Simulation summary

PBEsol gives ordered Mg0.5Cd0.5Sc [P4/mmm, tetragonal] (in the MgSc2In lattice) a lowest optical phonon at the zone centre (negative if imaginary) of 119.9 cm⁻¹, a resistivity from phonons at 300 K (in the basal plane) of 30.69 μΩ cm, a resistivity from phonons at 300 K (along c) of 33.95 μΩ cm, an electron-phonon coupling constant λ of 0.349 and an electrons' mean free path at 300 K of 4.257 nm. PET-OMAD-S (machine-learned potential) predicts that Pt3Au2 [P-3m1, trigonal] has a shear modulus (Hill average) of 41.51 GPa, a Young's modulus (Hill average) of 117.4 GPa, an elastic constant C11 of 344.1 GPa, an elastic constant C12 of 199.1 GPa, an elastic constant C13 of 171.7 GPa and an elastic constant C33 of 283.1 GPa. r2SCAN gives Ni3Ge [P6_3/mmc, hexagonal] a lattice constant a of 5.023 Å, a lattice constant c of 4.040 Å, a density of 9.358 g/cm³, a mean distance to the nearest neighbour of 2.485 Å, a shortest distance from Ni to its first shell of neighbours of 2.484 Å and a longest distance from Ni to its first shell of neighbours of 2.519 Å. r2SCAN+D3(BJ) gives ZnSiN2 (zinc silicon nitride) [R3m, rhombohedral] a mean electron mass of 0.26 electron masses.